[r2SCAN meta-GGA] Ce2V2C3 (space group C2/m): volume = 14.3 Å^3/atom
[PET-MAD, in a cluster expansion on structures that the potential relaxed and DFT didn't] LiMgPdIn (space group No. 216), pair: In Mg: disordering temperature from a cluster expansion fitted to a machine-learning potential = 960 K, complete disordering temperature (MLIP-based cluster expansion) = 1070 K, antisite fraction at 1000 K from an MLIP-based cluster expansion = 42.4 %, cluster-expansion ordering energy based on a machine-learned interatomic potential = 32 meV/atom
[r2SCAN meta-GGA] NaLuF4 (space group No. 141): magnetic moment per atom = 0.00 μB per atom
[HSE06 hybrid DFT] Ca4SbBr5 (space group No. 12): calculated energy gap = 2.01 eV
[r2SCAN meta-GGA] CaNi2Pt3 (space group P6/mmm): max. atomic moment = 0.50 Bohr magnetons, net magnetization = 0.00 T, abs(P(EF)) = 0.0 %, energy of the lowest non-ferromagnetic order relative to the ferromagnetic state = -13 meV per magnetic atom
[r2SCAN meta-GGA] Cd2GaTe2Br3 (space group No. 156): formation energy per atom = -0.75 eV/atom
[GGA-PBEsol] RbNaMg2F6 (space group No. 107): formation energy per atom = -3.22 eV/atom
[r2SCAN meta-GGA] SrCu2GeSe4 (space group No. 40): effective mass of electrons = 0.58 m₀
[r2SCAN meta-GGA] YBeCl (space group No. 164): r2SCAN logarithmically averaged phonon energy ħω_log = 21.5 meV, clean-limit London penetration depth (r2SCAN) = 80 nm, ξ0 (clean limit, r2SCAN) = 144 nm, superconducting gap variation over the Fermi surface (r2SCAN) = 25 %, λ⟨ω²⟩ (r2SCAN) = 617 meV²
[r2SCAN+rVV10] TaSeI (space group P63mc): calculated Eg^dir = 1.38 eV
[r2SCAN meta-GGA] Ti2RhSb3 (space group P-4m2): formation energy per atom = -0.41 eV/atom
[r2SCAN meta-GGA] hexagonal delafossite CuScO2, temperature: 300: largest principal value of the r2SCAN BTE lattice thermal conductivity tensor at 300 K = 30.69 W/m-K, smallest principal value of the lattice thermal conductivity tensor at 300 K from the Boltzmann transport equation with r²SCAN = 20.47 W/m-K, max/min LTC anisotropy at 300 K (DFT-r2SCAN + BTE) = 1.50, direction-averaged phonon thermal conductivity of the isotopically pure crystal at 300 K from the Boltzmann transport equation with r2SCAN = 24.49 W/m-K, average relative linewidth ⟨Γ/ω⟩ at 300 K from the r2SCAN phonon Boltzmann equation = 1.4 %, r2SCAN BTE coherent share of κ_lat at 300 K = 1 %
[GGA-PBE] YAl2Ge2 (space group No. 164): calculated energy gap = 0.00 eV
[r2SCAN meta-GGA] Bi2MoO6 (space group No. 41): formation energy per atom = -1.74 eV/atom
[r2SCAN+rVV10] MgSiTe5 (space group I-4): formation energy per atom = -0.30 eV/atom
[HSE06 hybrid DFT] TbAgS2 (space group No. 113) (remark: 4f levels left out): calculated Eg^dir = 2.19 eV